Simulation summary

Within RPBE at r2SCAN's lattice, a vacancy of O next to interstitial H in ZrSiO4 in I41/amd (charge -1, C1 symmetry, local vibrational mode: the 2nd highest of 2) (remark: may lie within the host's longitudinal optical band) is found to have a harmonic frequency ω of 1096 cm^-1.